First-principles data

rev-vdW-DF2//r²SCAN+rVV10 predicts that the reaction OctPO3H2 → C8H18O3P* + H* (by C-H scission; OctPO3H2 = octylphosphonic acid) on Ru(0001) (clean surface) (1.57 nm² cell) (remark: r2SCAN+rVV10 missed its lab check on barriers; crowded by its periodic images) has an activation barrier (from the adsorbed state) of 0.69 eV and a transition-state energy (relative to the separated reactants) of -1.18 eV.

rev-vdW-DF2//r²SCAN+rVV10 gives the removal of one surface atom as Cu(g) on Cu(111) surface carrying 18.2 adsorbed chlorine atoms per nm², with no termination before adsorption (0.66 nm² cell) (remark: not checked against measurements; a rebuilt layer, which a real surface needn't reach; an upper bound; r2SCAN+rVV10's magnetism here may be an artefact) a removal energy (at the easiest site found, with any ligands taken from the surface) of 3.57 eV.

RPBE//rev-vdW-DF2 gives Nb(CH3)2Cl_ads → Nb(CH3)2_ads + Cl_ads on silicon-terminated NbSi2(10-12) (remark: the surface itself rearranges) an activation barrier from the adsorbed reactant of 0.59 eV.

r²SCAN predicts that N on O's site next to Si on Ga's site in InGaZnO4 (space group P2/m) (with its cations ordered, in its lowest form at each charge) (remark: not checked against measurements) has a lowest principal value of the elastic dipole (positive if it expands the crystal) (charge 0) of -6.7 eV, a middle principal value of the elastic dipole (positive if it expands the crystal) (charge 0) of -4.1 eV and a highest principal value of the elastic dipole (positive if it expands the crystal) (charge 0) of -0.5 eV.